Computed values

When NaLa10Ru6Rh4Si8O in Amm2 is calculated with DFT (r2SCAN), the ΔE$_{f}$ is -0.98 eV/atom.

When rhombohedral BP in No. 160 is calculated with hybrid DFT (HSE06), the ΔE$_{f}$ is -0.49 eV/atom. Measurements on BP (phase not stated) find a formation enthalpy of -27.6 kcal/mol (298 K, crystalline, fluorine bomb calorimetry).

When Sr6Nb2O11 in P1 is calculated with r2SCAN+rVV10, the ΔE$_{f}$ is -3.13 eV/atom.

We ran DFT (r2SCAN) on orthorhombic LiNb$_{14}$O$_{15}$ in No. 47 and found that its ΔE$_{f}$ is -2.21 eV/atom.